- YScCu intermetallic (P4/nmm): PBEsol single-crystal elastic constant C33 110.0 GPa, single-crystal elastic constant C44 21.36 GPa, polycrystalline Poisson's ratio ν (Hill average) 0.357, polycrystalline longitudinal sound velocity 4.363 km/s, polycrystalline transverse sound velocity 2.057 km/s, elastic-constant Debye temperature T_D 246.6 K
- MgCdZn4S6 (R3m), neutral Zn-on-Cd antisite, 48-atom cell, from the pure elements: r2SCAN+D3(BJ) defect formation enthalpy ΔH_f -0.52 eV
- Mn3Ge2 (R-3m), (10-11) surface, 8.4 Å film: PBEsol (remark: doubtful: the cells may be in different spin or electronic states, so their differences needn't come from the stated change) net magnetic moment μ 0.08 μB/atom
- Hf2Ti2Te3S3Se2 (P1): rev-vdW-DF2 E_f -1.18 eV/atom
- In5As3Sb2 (C2/m), neutral arsenic-on-indium antisite defect (site 1 of 3), calculated in a cell of 30 atoms: r2SCAN density of states N(E) averaged over approximately E_F ± 0.4 eV 0.468 states/eV per atom
- Sc3CP (Cmcm), (110) surface, 6.6 Å film: AM05 work function Φ 2.36 eV
- ZrNbMn2 intermetallic (P4/mmm), (1 1 0) facet, 8.7 Å thick film: PBEsol mean NN distance 2.572 Å, film thickness (nucleus to nucleus) 6.913 Å, shortest interatomic distance 2.518 Å
- delta′-NbN (P63/mmc), Si substituting for Nb, 1 in 18: HSE06 substitutional energy 4.89 eV
- MgHf2C (magnesium hafnium carbide) (P6_3/mmc), neutral missing hafnium atom, calculated in a cell of 32 atoms: HSE12 density of states N(E) averaged over approximately E_F ± 0.4 eV 0.428 states/eV per atom
- fcc Co, (1 1 1) facet, 10.0 Å thick film: LDA (remark: doubtful: it includes the strain energy of another functional's geometry) specific surface energy 2.71 J m-2 [experiment: Co (Fm-3m): mean surface energy = 1.95 J/m² (solid at melting point)]
- Ga3AlNP3 (Cm): SOGGA computed VBM–CBM gap 0.00 eV
- Sn5O6 (P21/c), N substituting for O (site 2 of 3), 1 in 24: SevenNet-0 (machine-learned potential) (remark: doubtful: it includes the strain energy of another functional's geometry) substitutional energy 3.70 eV
- Cu8SiGe (P4/m): HSE06 computed VBM–CBM gap 0.00 eV
- CsH4AlO2F4 (C2/c), neutral missing fluorine atom (site 1 of 2), calculated in a cell of 24 atoms: DD-r2SCANH (remark: doubtful: a label or description may not fit the structure that was computed) computed maximum gap around the Fermi energy 7.186 eV, computed E_LUMO − E_HOMO 3.616 eV
- Pb4S2SeTe (R-3m), (10-10) facet, 5.0 Å thick film: r2SCAN+rVV10 specific surface energy 0.42 J m-2
- Sr2Pd (I4/mmm), Li substituting for Pd, 1 in 9: HSE06 density of states N(E) averaged over approximately E_F ± 0.4 eV 0.584 states/eV per atom
- ScIn2N3 (scandium indium nitride) (Immm): PET-OMat-S (machine-learned potential) (remark: without LO-TO splitting) maximum zone-center phonon frequency (no LO-TO splitting) 496 cm^-1
- ZrTiC (zirconium titanium carbide) (C2/m), (0 0 1) facet, 10.8 Å thick film: SOGGA specific surface energy 2.61 J m-2
- Ba2NF (R-3m), (10-10) facet, 3.4 Å thick film: LDA conduction band minimum below the vacuum level 0.62 eV
- MgCdS2 (Cm): LDA computed VBM–CBM gap 1.82 eV
- CaScAu4 intermetallic (P4/mmm): PBEsol density of states N(E) averaged over approximately E_F ± 0.2 eV 0.459 states/eV per atom
- V7Ge (vanadium germanide) (I4/mmm): HSE06 computed VBM–CBM gap 0.00 eV
- IrRhGe4 (iridium rhodium germanide) (I4_1/amd), (1 1 0) facet, 4.2 Å thick film: rVV10 (remark: doubtful: it includes the strain energy of another functional's geometry) specific surface energy 0.96 J m-2
- 1T-PtSe2 (P-3m1), tellurium substituting for platinum, 1 out of 9: r2SCAN+D3(BJ) substitutional energy 1.82 eV